Calculations on an In atom (neighbours O at 2.09, 2.10, 2.14, 2.21 and 2.22 Å; nearest metal Ga at 2.99 Å; 3.76 Å from the defect) at an O vacancy with one H 3.1 Å away (charge 0; as H on metal; the missing O was bonded to 1 In, 1 Ga and 1 Zn; the metals nearest to the vacant site are In at 1.7 Å, Zn at 2.2 Å, Zn at 3.2 Å, In at 3.4 Å and Ga at 3.4 Å) in amorphous InGaZnO4 of low density (4.75 g/cm³) with r²SCAN (remark: a learned potential made the glass; this form is never the stable one in HSE06) yield a net s spin on the atom (in its PAW sphere) of 0.004 electrons, a net p spin on the atom (in its PAW sphere) of 0.002 electrons and a net d spin on the atom (in its PAW sphere) of 0.000 electrons.